Computed values

With r2SCAN, we obtain for AlAuPt2 (space group P4/mmm) (remark: metallic, and in good metals electrons carry most of the heat) a bulk modulus divided by modulus of rigidity of 3.59, a vl of 4.05 km s⁻¹, a S-wave velocity VS of 1.82 km s⁻¹, a Debye velocity of 2.06 km s⁻¹, a θ_Debye of 247 K and a minimal lattice thermal conductivity (k_min) of 0.69 W m⁻¹ K⁻¹. With r2SCAN+rVV10, we obtain for silver bismuth telluride (space group R-3m) a bulk modulus divided by modulus of rigidity of 2.64, a vl of 3.21 km s⁻¹, a S-wave velocity VS of 1.61 km s⁻¹, a Debye velocity of 1.81 km s⁻¹, a θ_Debye of 175 K and a minimal lattice thermal conductivity (k_min) of 0.38 W m⁻¹ K⁻¹. With r2SCAN+U, we obtain for Ba3Cr2O9Ta (space group Ama2) a bulk modulus divided by modulus of rigidity of 1.75, a vl of 6.11 km s⁻¹, a S-wave velocity VS of 3.48 km s⁻¹, a Debye velocity of 3.87 km s⁻¹, a θ_Debye of 487 K and a minimal lattice thermal conductivity (k_min) of 1.3 W m⁻¹ K⁻¹. With r2SCAN, we obtain for AlNi2V (space group Fm-3m) (remark: metallic, and in good metals electrons carry most of the heat) a bulk modulus divided by modulus of rigidity of 3.12, a vl of 6.48 km s⁻¹, a S-wave velocity VS of 3.07 km s⁻¹, a Debye velocity of 3.46 km s⁻¹, a θ_Debye of 451 K and a minimal lattice thermal conductivity (k_min) of 1.4 W m⁻¹ K⁻¹. Experiment gives it a Debye temperature of 358 K (Heusler). With r2SCAN, we obtain for CoMn2Ni9 (space group P4/mmm) (remark: metallic, and in good metals electrons carry most of the heat) a bulk modulus divided by modulus of rigidity of 1.96, a vl of 6.04 km s⁻¹, a S-wave velocity VS of 3.33 km s⁻¹, a Debye velocity of 3.71 km s⁻¹, a θ_Debye of 496 K and a minimal lattice thermal conductivity (k_min) of 1.4 W m⁻¹ K⁻¹. Calculations on Li2MgSi (space group P-43m) with r2SCAN yield a bulk modulus divided by modulus of rigidity of 1.10, a vl of 7.76 km s⁻¹, a S-wave velocity VS of 4.97 km s⁻¹, a Debye velocity of 5.46 km s⁻¹, a θ_Debye of 645 K and a minimal lattice thermal conductivity (k_min) of 1.6 W m⁻¹ K⁻¹. With r2SCAN+rVV10, we obtain for C7H6AgNO2 (space group Pna2_1) a bulk modulus divided by modulus of rigidity of 2.96, a vl of 3.19 km s⁻¹, a S-wave velocity VS of 1.54 km s⁻¹, a Debye velocity of 1.73 km s⁻¹, a θ_Debye of 240 K and a minimal lattice thermal conductivity (k_min) of 0.76 W m⁻¹ K⁻¹. Calculations on AsSSe (space group C2/m) with r2SCAN+rVV10 yield a bulk modulus divided by modulus of rigidity of 1.96, a vl of 3.32 km s⁻¹, a S-wave velocity VS of 1.83 km s⁻¹, a Debye velocity of 2.04 km s⁻¹, a θ_Debye of 214 K and a minimal lattice thermal conductivity (k_min) of 0.48 W m⁻¹ K⁻¹. With r2SCAN, we obtain for Ag2HfScSn2 (space group P3m1) (remark: metallic, and in good metals electrons carry most of the heat) a bulk modulus divided by modulus of rigidity of 2.12, a vl of 4.10 km s⁻¹, a S-wave velocity VS of 2.21 km s⁻¹, a Debye velocity of 2.47 km s⁻¹, a θ_Debye of 267 K and a minimal lattice thermal conductivity (k_min) of 0.63 W m⁻¹ K⁻¹. Calculations on Ag2F5 (space group P-1) with r2SCAN yield a bulk modulus divided by modulus of rigidity of 1.87, a vl of 2.95 km s⁻¹, a S-wave velocity VS of 1.65 km s⁻¹, a Debye velocity of 1.83 km s⁻¹, a θ_Debye of 227 K and a minimal lattice thermal conductivity (k_min) of 0.60 W m⁻¹ K⁻¹. With r2SCAN, we obtain for cadmium orthotellurate (space group R-3) a bulk modulus divided by modulus of rigidity of 2.97, a vl of 5.14 km s⁻¹, a S-wave velocity VS of 2.48 km s⁻¹, a Debye velocity of 2.79 km s⁻¹, a θ_Debye of 348 K and a minimal lattice thermal conductivity (k_min) of 0.99 W m⁻¹ K⁻¹. Calculations on GaPdZr6 (space group Pm-3) with r2SCAN (remark: metallic, and in good metals electrons carry most of the heat) yield a bulk modulus divided by modulus of rigidity of 2.63, a vl of 4.72 km s⁻¹, a S-wave velocity VS of 2.37 km s⁻¹, a Debye velocity of 2.66 km s⁻¹, a θ_Debye of 289 K and a minimal lattice thermal conductivity (k_min) of 0.70 W m⁻¹ K⁻¹.